First-principles data

| crystal | symmetry | system | functional | remark | energy difference ΔE with respect to the Fm-3m ordered configuration [meV per atom] |
|---|---|---|---|---|---|
| ScPb2SbO6 | P4/mmm | P4/mmm order with 33% unlike pairs | r2SCANh | doubtful: it includes the strain energy of another functional's geometry | 70.95 |
| Sr2HfTiO6 | P4/mmm | P4/mmm order with 33% unlike pairs | PBEsol | doubtful: it includes the strain energy of another functional's geometry | 16.36 |